r2SCAN+rVV10 gives the (101) facet of monoclinic Zn7GeF16 (Pm, No. 6) a surface energy of 0.64 J/m².
r²SCAN gives monoclinic ordered Cd0.25Zn0.75O (P2_1, No. 4) a net moment of 0.00 μB per atom.